Calculated properties

crystal, symmetry, method, result
C4H10N4Na2O7, #2, r2SCAN+rVV10, elastic constant (C11) 36.8 GPa; elastic constant (C12) 17.6 GPa; elastic constant (C13) 14.4 GPa; elastic constant (C22) 30.3 GPa; elastic constant (C23) 20.0 GPa; elastic constant (C33) 34.8 GPa
Cs2NaFe(CN)6 (cesium sodium hexacyanoferrate(III)), #14, r2SCAN, hole mass (at 5° from the normal to the ab plane) 14 m_e; hole mass (along b) 19 m_e; hole mass (at 5° from a) 28 m_e
FeRu2(CO)6Cl6·8H2O, #2, r2SCAN+U+rVV10, Curie Weiss temperature -0.67 K
Mg9Si5, R32, r2SCAN shifted to the HSE06 gap, calculated onset above band gap 0.32 eV; onset of direct absorption at 10 per μm 1.08 eV; direct absorption at 589 nm 65 per μm; efficiency of an ideal solar cell 0.5 μm thick by direct absorption 3.4 %
MgHfCl6, #163, HSE06, calculated least direct gap 5.49 eV; calculated band gap with spin-orbit coupling 5.34 eV; calculated least direct gap with spin-orbit coupling 5.43 eV
Pd9AgZn2, P4/mmm, r2SCAN, plasma frequency 4.98 eV; rms Fermi velocity 3.77 ×10⁵ m/s; resistivity times mean free path 9.52 ×10⁻¹⁶ Ω m²; lowest plasma frequency 4.74 eV; highest plasma frequency 5.09 eV; resistivity times mean free path along best axis 9.15 ×10⁻¹⁶ Ω m²
Li3Mg5PbBi3, #160, r2SCAN+rVV10, "electrons per atom (filled shells, Bi 6p) 4.9; band centre from the valence band top (filled shells, Bi 6p) -2.51 eV"
NaFeCrF6, P321, r2SCAN+U, field gradient Vzz (Na) -0.37 ×10²¹ V/m²; field gradient's asymmetry (Na) 0.64; quadrupole coupling size (Na) 0.939 MHz; highest NQR line (Na) 0.501 MHz; field gradient Vzz (Fe) 21.3 ×10²¹ V/m²; field gradient's asymmetry (Fe) 0.18
Ba3Al2Ge3, #63, r2SCAN, colour CIELAB (L*) 75; colour CIELAB (a*) 1; colour CIELAB (b*) -2; colour CIELAB (C*) 2
HfFe4Rh, #216, r2SCAN, absorption of a small sphere in water (400 to 700 nm) 14 μm²/μm³; absorption of a small sphere in water (700 to 1350 nm) 3.4 μm²/μm³
TaNi6Al, P63/mmc, r2SCAN, colour CIELAB (L*) 82; colour CIELAB (a*) 1; colour CIELAB (b*) 0.00; colour CIELAB (C*) 1
NaLiPdF5, C2/c, HSE06, calculated least direct gap 2.87 eV
RbAg2MnCl6, P-1, r2SCAN+U+rVV10, hole mass (at 4° from [1−10]) 2.2 m_e; hole mass (at 12° from [11−1]) 19 m_e; hole mass (at 17° from [111]) 46 m_e
GaNpSn2Br8, P2/m, r2SCAN+U, "sizes of spin moments (with spin-orbit coupling, Np) 3.65 μB; net spin moment (with spin-orbit coupling) 3.88 μB per formula unit"
Sc4GePTe2, #10, r2SCAN, mean Bader basin volume (Sc) 11.7 Å³; mean Bader basin volume (Ge) 31.4 Å³; mean Bader basin volume (P) 29.7 Å³; mean Bader basin volume (Te) 36.6 Å³
V2Rh3Ir3, #47, r2SCAN, colour CIELAB (L*) 88; colour CIELAB (a*) -1; colour CIELAB (b*) -2; colour CIELAB (C*) 3
RbReO2F4, #113, r2SCAN+rVV10 shifted to the HSE06 gap, refractive index at long wavelengths 1.60; electronic permittivity 2.56; refractive index at 589 nm 1.63; birefringence at long wavelengths 0.013; birefringence at 589 nm 0.015; Abbe number 33
Nb3WMn4, #47, r2SCAN, absorption of a small sphere in water (400 to 700 nm) 7.2 μm²/μm³; absorption of a small sphere in water (700 to 1350 nm) 2.5 μm²/μm³
Mg8Pt2Cu, #12, r2SCAN, mean Bader charge (Mg) 1.45 e; mean Bader charge (Pt) -4.14 e; mean Bader charge (Cu) -3.35 e
MgMn2Au4Al, P4/mmm, r2SCAN, elastic constant (C11) 186 GPa; elastic constant (C12) 61.9 GPa; elastic constant (C13) 107 GPa; elastic constant (C33) 131 GPa; elastic constant (C44) 65.5 GPa; elastic constant (C66) 11.0 GPa
Nd2Cu2Cd, #65, r2SCAN, states at the Fermi level 0.79 per eV per atom
SrLa2Ta2N6, #139, r2SCAN shifted to the HSE06 gap, refractive index at long wavelengths 2.94; electronic permittivity 8.67; refractive index at 589 nm 3.12; birefringence at long wavelengths 0.234; birefringence at 589 nm 0.090; onset of direct absorption at 1 per μm 1.56 eV
HfNbO4, #109, HSE06, calculated least direct gap 1.53 eV
PuRh2, Fd-3m, r2SCAN, mean Bader basin volume (Pu) 19.0 Å³; mean Bader basin volume (Rh) 17.1 Å³